Computed values

1. clean (110) surface of molybdenum, surface Mo atom (bonded to 10 Mo, and to In of the adsorbate; level with the adsorbate-free surface's top heavy atom; one of 3 alike) beside reacted InCl3 (split into In (on Mo) and 3 × Cl (on Mo)), coverage 0.89 per nm²: PBEsol ΔSCF on r²SCAN+rVV10 geometries (remark: its lab check passed, but had no case like this; other products may be lower) Mo 3d5/2 BE (vs. E_F, one-point calibration to experiment) 227.57 eV, Mo 3d5/2 CLS relative to the substrate component -0.32 eV